crystal; symmetry; method; mean distance from the Sr site to its 18 nearest neighbours [Å]
SrPd2Sn2; C2/m; r²SCAN; 3.640